Crystal; Space group; Theory; Result
CdAu2F8; C2/m; r2SCAN+rVV10; lowest optical phonon at the zone centre (negative if imaginary) -32.25 cm⁻¹
Y3PdAl3Si2; P-62m; DFT-PBEsol; "lowest optical phonon at the zone centre (negative if imaginary) 121.7 cm⁻¹; resistivity from phonons at 300 K (in the basal plane) 43.42 μΩ cm; resistivity from phonons at 300 K (along c) 60.86 μΩ cm; electron-phonon coupling constant λ 0.503; electrons' mean free path at 300 K 5.983 nm"